Calculated properties

formula & symmetry & system & theory & remark & isotropic ²⁹Si hyperfine coupling a [MHz] & axial ²⁹Si hyperfine coupling b (A∥ = a + 2b) [MHz] \\
\hline
diamond cubic Si & Fd-3m & Ge on Si's site next to Se on Si's site, charge +1, spin 1/2, about C3v symmetry, nucleus: Si with 4 Si at 2.35 to 2.36 Å, 7.93 Å from the atom with the most spin, mean of 3 alike & r²SCAN on HSE06 geometries & probably depends on the cell's size; the isotropic part lacks core polarization & -9.96 & -0.57 \\
4H-SiC & - & fluorine–arsenic defect pair (F_{C}–As_{Si}), 4H polytype, charge +1, spin 1/2, on the hexagonal site of Si and the quasi-cubic site of C, about C1 symmetry, nucleus: Si with 4 C at 1.88 to 1.90 Å, 2.96 Å from the atom with the most spin & HSE06 & the isotropic part lacks core polarization & -27.4 & -1.97 \\